With r²SCAN, we obtain for CoNi2ZnAl2 (P4/mmm) a ΔH_f of -0.48 eV/atom.
With r²SCAN, we obtain for TiCuAu (Imm2) a ΔH_f of -0.32 eV/atom.
With r2SCAN+rVV10, we obtain for half-Heusler ZrPtSn a ΔH_f of -1.15 eV/atom.
With r²SCAN, we obtain for ThMn4Sn2 (P42/mnm) a ΔH_f of -0.24 eV/atom.